Crystal  Space group  System  Functional  Average outward breathing displacement of the defect's nearest neighbours [Å]  Largest displacement magnitude among host-lattice atoms [Å]
MgO  P4$_{2}$/mnm  neutral O-site vacancy, supercell of 32 atoms  PBEsol  0.010  0.049